Computed values

r2SCAN+rVV10 predicts that Na₂PbNpCl₈ (P2/m) has an absolute value of the spin moment μS at the Np site (SOC included) of 2.72 μ_B and a total spin magnetic moment with spin-orbit coupling of 2.87 μB per formula unit.

r2SCAN+U+rVV10 gives PbMnO3 (P2/c) a cell volume per atom of 15 Å3/atom.